Simulation summary

At the RPBE//r2SCAN+rVV10 level, the reaction O-H* + O-SiHCl2* → (O)2SiHCl* + HCl (later ligand exchange; following O-H* + SiHCl3 → O-SiHCl2* + HCl; the grafted Si is bonded to one O of the surface) on amorphous SiO2 with 4.1 OH per nm² (1.45 nm² cell) (remark: r2SCAN+rVV10 missed its lab check on barriers; one patch of a glass that a learned potential made) shows an activation barrier of 1.13 eV, a reverse barrier (from the adsorbed products) of 1.04 eV and an overall barrier (largest rise from any state to a later one, desorption included) of 1.18 eV.

According to LDA on r2SCAN+rVV10 geometries, wurtzite Ga$_{0.870}$Sc$_{0.130}$N, 180° domain wall, (10-10) wall plane (inversion boundary IDB* with zigzag structure, one sample of random alloy disorder on 216 sites) (remark: not checked against measurements) has a wall energy of 275 mJ/m² and a mean barrier for the wall to move one step, held flat of 504 mJ/m².

At the r2SCAN level, an O atom (bonded to 3 In and 1 Ga; 2.83 Å from the defect) at interstitial H (charge +1; as a hydroxyl; nearest metals Zn at 2.5 Å, Zn at 2.5 Å, In at 2.8 Å, In at 2.8 Å and Ga at 2.9 Å) in amorphous InGaZnO4 of low density (5.24 g/cm³) (remark: not checked against measurements; a learned potential made the glass; includes a lasting rearrangement of the glass; without the cell's charged background, about 0.2 eV higher per unit of positive charge; with the core hole its sign may differ) shows an initial-state O 1s binding-energy shift (relative to its element's mean in the defect-free film) of 0.60 eV and an initial-state O 1s binding-energy shift (relative to the same atom without the defect) of 0.25 eV.

At the r2SCAN level, an O atom (bonded to 2 In, 1 Ga and 1 Zn; 3.78 Å from the defect) at an O vacancy (charge 0; the missing O was bonded to 3 In and 1 Zn; nearest metals Zn at 1.6 Å, In at 2.0 Å, In at 2.2 Å, In at 2.4 Å and In at 3.6 Å) in amorphous 5:1:3 indium-gallium-zinc oxide (remark: such values missed their lab check; a learned potential made the glass; it may ionize in a larger cell; the sign means little, as η is near 1) shows a quadrupole coupling C_Q of ¹⁷O of 1.58 MHz and a field-gradient asymmetry η of 0.98.

At the HSE06 + transition-state theory with a kT/h prefactor level, a regular Si-O bond near the interface of nitrided SiO2 on Si(001) (0.9 Å into the amorphous SiO2 from interface 1, total charge 0, reaction: among the atoms of Si-O + H2, a step that breaks H-H and forms Si-H and O-H) (remark: one path at one site in one model; a more direct path may be much lower; not checked against measurements) shows a log10 of the zero-point-corrected forward rate per second (at 125 °C) of -25.9, a log10 of the zero-point-corrected forward rate per second (at 400 °C) of -9.8, a log10 of the zero-point-corrected reverse rate per second (at 125 °C) of 6.1 and a log10 of the zero-point-corrected reverse rate per second (at 400 °C) of 9.1.

At the RPBE-D3//r2SCAN+rVV10 level, Si(NMe2)4 adsorbed on hydroxylated α-Al2O3(0001), with 15.3 bridging OH per nm² (molecular adsorbate, areal density 0.73 nm⁻²) (remark: not checked against measurements) shows an adsorption energy (negative if bound) of -0.95 eV.

At the ωB97M-V//ωB97X-D3(BJ) level, the gas-phase dissociative ionization e⁻ + HfCl3(acac) → HfCl3 + acac⁺ (rearranged) + 2 e⁻ (acac: acetylacetonato) (remark: not checked against measurements) shows a thermochemical threshold energy at 0 K of 13.87 eV.

According to scalar-relativistic Hartree-Fock, a pair of neutral Xe and Pt atoms in vacuum (lowest-energy state found, zero impact parameter, as a function of c.m. collision energy) (remark: not checked against measurements; lacks spin-orbit coupling, which matters here) has a distance of closest approach (at 3 eV) of 2.100 Å, a distance of closest approach (at 10 eV) of 1.821 Å, a distance of closest approach (at 30 eV) of 1.567 Å and a distance of closest approach (at 100 eV) of 1.285 Å.

At the HSE06 on r2SCAN geometries level, an O atom (neighbours Zn at 2.06 Å (which has 4 O), In at 2.09 Å (6 O), In at 2.22 Å (5 O), In at 2.29 Å (7 O); 3.32 Å from the defect) at an O vacancy (charge +1; the missing O was bonded to 1 In and 2 Zn; nearest metals In at 2.0 Å, Zn at 2.1 Å, Zn at 2.2 Å, In at 3.3 Å and Ga at 3.5 Å) in amorphous 3:1:2 indium-gallium-zinc oxide (remark: not checked against measurements; a learned potential made the glass; this form is never the stable one in HSE06) shows an isotropic ¹⁷O hyperfine coupling of -29.6 MHz, a principal ¹⁷O hyperfine value (smallest in size) of -21.6 MHz, a principal ¹⁷O hyperfine value (middle in size) of -21.8 MHz and a principal ¹⁷O hyperfine value (largest in size) of -45.2 MHz.

At the r2SCAN level, an O atom (bonded to 2 In and 1 Zn; 3.25 Å from the defect) at an O vacancy holding one H (charge -1; as H on metal; the missing O was bonded to 2 In and 1 Ga; nearest metals In at 1.9 Å, Ga at 2.1 Å, In at 2.3 Å, Zn at 2.7 Å and Zn at 3.2 Å) in amorphous 2:1:1 indium-gallium-zinc oxide (remark: not checked against measurements; a learned potential made the glass; it may ionize in a larger cell; metals trap two of the electrons, and in HSE06 such forms are almost never as stable as charge +1; without the cell's charged background, about 0.2 eV higher per unit of positive charge; with the core hole its sign may differ) shows an initial-state O 1s binding-energy shift (relative to its element's mean in the defect-free film) of -0.68 eV and an initial-state O 1s binding-energy shift (relative to the same atom without the defect) of -0.08 eV.

According to ωB97M(2)//PBE0-D3(BJ), the gas-phase reaction ZrCl4(C2H4) → ZrCl4 + C2H4 (remark: not checked against measurements) has a bond dissociation enthalpy at 298 K of 19.4 kJ/mol.

According to B2GP-PLYP-D3(BJ)//ωB97X-D3(BJ), dissociative electron attachment to gas-phase SiH$_{2}$(CO) yielding SiH(CO)⁻ + H (remark: not checked against measurements) has a thermochemical threshold energy at 0 K of 1.43 eV.

According to r2SCAN+rVV10, CpH adsorbed on bare Ru(0001) (molecular adsorbate, areal density 0.99 nm⁻²) has a net Bader charge on the adsorbate of -0.36 e and a work function change on adsorption of -0.99 eV.

At the harmonic transition-state theory on RPBE//rev-vdW-DF2 level, WO$_{2}$_ads → WO_ads + O_ads on silicon-terminated tetragonal WSi$_{2}$(112) (remark: the surface itself rearranges) shows a log10 of the forward rate constant in s⁻¹ (200 °C) of -0.9, a log10 of the forward rate constant in s⁻¹ (300 °C) of 1.6, a log10 of the forward rate constant in s⁻¹ (400 °C) of 3.4 and a log10 of the backward rate constant in s⁻¹ (300 °C, per site at unit coverages) of 2.1.

At the r2SCAN + transition-state theory level, oxygen vacancy in amorphous indium–zinc oxide (In:Zn atomic ratio 5:1) (independent structural model 1 with 174 atoms) (remark: a learned potential made the glass; not checked against measurements) shows an activation energy of the defect's diffusivity (charge +2, 100 to 400 °C) of 1.24 eV and a log10 of the diffusivity's Arrhenius prefactor in cm²/s (charge +2, 100 to 400 °C) of -2.3.

At the r2SCAN level, Ag on Cu's site at the extrinsic stacking fault on (111) in Cu (Fm-3m) shows a Bader charge of Ag (on the site nearest the fault plane) of -0.17 e, a distance from Ag to its nearest atom (on the site nearest the fault plane) of 2.584 Å, a Bader charge of Ag (far from the fault) of -0.17 e, a distance from Ag to its nearest atom (far from the fault) of 2.584 Å and a relaxation volume (far from the fault) of 6.3 Å³.

At the PBEsol ΔSCF on r2SCAN geometries level, Y substituting for Si (YSi) in zinc-blende GeSi (an ordered alloy, charge +1, atom: Ge with 4 Si at 2.39 to 2.43 Å, 3.8 Å from the defect) (remark: such values missed their lab check; one k-point can split like atoms by about 0.3 eV) shows a core-level Ge 2p binding-energy shift (relative to the perfect crystal) of 0.40 eV.

At the PBEsol level, randomly placed B atoms on Si sites in NiSi2 (Fm-3m) (12.1 per 100 lattice sites, or 18% of the Si sites) shows a root-mean-square displacement of the atoms from their lattice sites of 0.18 Å and a largest principal strain against the perfect crystal at equal volume (in any cell, uncertain by up to 2 points) of 1.1 %.

According to r2SCAN, SnO2 (P42/mnm) with Ce on 6.25% of the Sn sites (1.7×10²¹ cm⁻³) (periodic array of neutral dopants, at the undoped r2SCAN lattice, no spin-orbit coupling) (remark: not checked against measurements) has a shift of the valence band edge on doping (aligned at the host's cores) of -0.016 eV, a spectral weight kept by the valence band edge of 98 %, a share of the valence band edge on Ce of 0.0 %, a shift of the conduction band edge on doping (aligned at the host's cores) of 0.371 eV, a spectral weight kept by the conduction band edge of 85 % and a share of the conduction band edge on Ce of 0.6 %.

According to r2SCAN+rVV10, the reaction Sn* + 4 F* + 2 HNMe2(g) → Sn vacancy + SnF2(NMe2)2(g) + 2 HF(g) at a top Sn atom (originally bonded to 6 F) on SnF$_{4}$(001) (lateral cell area of 1.65 nm²) (remark: this method missed its lab check on which materials etch) has an overall reaction energy per atom removed of 5.41 eV.

According to HSE06 (partly with r2SCAN force constants) + T-matrix and Boltzmann transport, C substituting for In (CIn) in AsIn (1×10²⁰ cm⁻³ of defects in the +1 charge state, neglecting phonon-carrier scattering) (remark: the same calculation in r2SCAN missed its lab check on dopants that give free carriers; the defect's scattering is probably a little low; from a small supercell, whose images affect the defect strongly) has a reduction of the lattice thermal conductivity at 300 K of 39 % and an added thermal resistivity at 300 K of 24 m K/kW.

At the PBEsol level, hcp Ca shows a lattice constant a of 3.8493 Å and a lattice constant c of 6.357 Å. When it is measured, a = 3.98, c = 6.52 Å (β, hcp).

According to r2SCAN+rVV10, the reaction P-O + H2 → P-H + H-O of one molecule with one P-O bond in Si$_{32}$P$_{4}$O$_{74}$ supercell representing PSG with Si/P = 8 (at one 1.58 Å bond picked for a low transition state, with the attacked P bonded to 4 O, and the leaving O to 1 P and 1 Si at an angle of 143° to the bond, in the product) (remark: the glass is a bond-switching model) has a Bader charge of the attacked P of 3.50 e, a Bader charge of the leaving O of -1.48 e, a Bader charge of the molecule's attacking H of -0.50 e and a Bader charge of the transferred H of 0.68 e.

At the binary-encounter-Bethe (BEB) theory on Hartree-Fock orbitals with an ωB97M-V threshold level, gaseous AgCl(PMe3) (name: chloro(trimethylphosphine)silver) (remark: not checked against measurements; Hartree-Fock's electronic state may differ from DFT's) shows a total electron-impact ionization cross section at 10 eV of 0.384 Å², a total electron-impact ionization cross section at 12 eV of 1.58 Å², a total electron-impact ionization cross section at 15 eV of 3.50 Å², a total electron-impact ionization cross section at 20 eV of 7.65 Å², a total electron-impact ionization cross section at 30 eV of 13.9 Å² and a total electron-impact ionization cross section at 50 eV of 19.0 Å².